DFT results

Q: What does r2SCAN+U give for VF2 in P-3m1?
A: The E_f is -2.9 eV atom⁻¹.

Task: estimate the r2SCAN+rVV10 result for Cs2K7Br9 in Amm2.
Answer: E_f -1.9 eV atom⁻¹

Q: What does r2SCAN+U give for Li2MnVF6 in R3?
A: The E_f is -3.0 eV atom⁻¹.

Task: estimate the r2SCAN+rVV10 result for ZrIBr in Pnma.
Answer: E_f -1.3 eV atom⁻¹

Q: What does r2SCAN meta-GGA give for SrLaCrTcO6 in R3?
A: The E_f is -2.8 eV atom⁻¹.

Q: What does r2SCAN meta-GGA give for LiMnN in P42/mmc?
A: The E_f is -0.5 eV atom⁻¹.

Task: estimate the r2SCAN+rVV10 result for MgSe in P42/mnm.
Answer: E_f -1.4 eV atom⁻¹
Experimentally, MgSe (phase not stated) has a formation enthalpy of -65.2 kcal/mol, or -1.41 eV/atom (298 K).

Task: estimate the r2SCAN meta-GGA result for ZrIr2Be2 in I4/mmm.
Answer: E_f -0.7 eV atom⁻¹